DFT results

[vdW-DF3-opt1] tetragonal TaRu3Ge2 (P4/mmm), +1.6% [001] uniaxial strain: computed band gap = 0.0 eV
[hybrid DFT (HSE06)] rhombohedral W2NiAl3 (R-3m): computed band gap = 0.0 eV
[DD-PBE0] trigonal Al3AsSb2 (P3m1): computed band gap = 0.8 eV
[DFT (PBEsol)] NaCaAsO4 (I-4): computed band gap = 3.6 eV